First-principles data

| Compound | Space group | Case | Method | Remark | Result |
|---|---|---|---|---|---|
| (110) face-centered cubic Ag surface | - | 7.2 Å slab | PBEsol | - | DOS at EF 0.264 states/eV per atom |
| rock-salt AlAs | Fm-3m, #225 | - | rVV10 | - | DOS at EF 0.419 states/eV per atom; mean Fermi speed 7.319 10⁵ m/s |
| TaTiSi2 | - | (010)-oriented slab, ca. 10 Å thick, in the ordered crystal's own setting, outermost Ta sites occupied by V | LDA | - | DOS at EF 0.642 states/eV per atom; spin polarisation in the vicinity of the Fermi level 11.00 %; maximum spin magnetic moment on a single atom 1.278 μB |
| SnCuO2 | P4mm | sheet, 2 layers | r2SCAN+D3(BJ)-ATM | - | DOS at EF 0.209 states/eV per atom |
| (100) monoclinic PtCu5 surface | C2/m, #12 | 12.9 Å slab | PBE | - | DOS at EF 0.363 states/eV per atom |
| Ti3Ag | Pm-3m | (111) surface, 7.0 Å film | LDA | doubtful | DOS at EF 1.556 states/eV per atom |
| rhombohedral TaS2 | R-3m, #166 | isolated sheet, 2 layers thick | optB88-vdW | - | DOS at EF 0.492 states/eV per atom |
| (11-20) hexagonal TaNbC2 surface | P-6m2, #187 | 3.7 Å slab | PBE | - | DOS at EF 0.268 states/eV per atom |
| (111) fcc Co surface | - | 22.1 Å slab | PBE | - | DOS at EF 1.094 states/eV per atom; spin polarisation in the vicinity of the Fermi level -71.29 %; maximum spin magnetic moment on a single atom 1.759 μB |
| NbSiC2 | R3m | (11-20) surface, 4.8 Å film | PBEsol | - | DOS at EF 0.248 states/eV per atom |
| WGeSi | - | (110) film, about 14 Å thick | PBE | - | DOS at EF 0.618 states/eV per atom |
| (111) CaF2-type NiSi2 surface | - | 12.4 Å slab | LDA | - | DOS at EF 0.331 states/eV per atom |
| (10-11) rhombohedral Cu4Al surface | R-3m, #166 | 9.2 Å slab | PBE | doubtful | DOS at EF 0.366 states/eV per atom |
| (001) orthorhombic BaSi surface | Cmcm, #63 | 16.4 Å slab | rSCAN | - | DOS at EF 0.234 states/eV per atom |
| PdAg2 | - | (001)-oriented slab, ~9 Å thick ({110} of the parent cubic lattice), outermost Ag replaced by Cu | PBE | - | DOS at EF 0.323 states/eV per atom |
| 1T-TiSSe | - | isolated sheet, 3 layers thick | PBEsol | - | DOS at EF 0.232 states/eV per atom |
| gamma-TiCu | P4/nmm, #129 | - | PBE | - | DOS at EF 0.606 states/eV per atom; mean Fermi speed 3.772 10⁵ m/s |
| (110) B2 MgSc surface | - | 12.6 Å slab | WC | - | DOS at EF 1.330 states/eV per atom |
| TiSi2 | Immm | - | PBEsol | - | DOS at EF 0.466 states/eV per atom; mean Fermi speed 6.076 10⁵ m/s |
| NiSi | Pmmn | (010) surface, 4.9 Å film | PW91 | - | DOS at EF 0.493 states/eV per atom |
| orthorhombic BaSnGe2 | Cmcm, #63 | - | PBE | doubtful | DOS at EF 0.348 states/eV per atom |
| (010) orthorhombic RhCo surface | Amm2, #38 | 5.5 Å slab | r2SCAN | - | DOS at EF 1.008 states/eV per atom; spin polarisation in the vicinity of the Fermi level -49.34 %; maximum spin magnetic moment on a single atom 2.181 μB |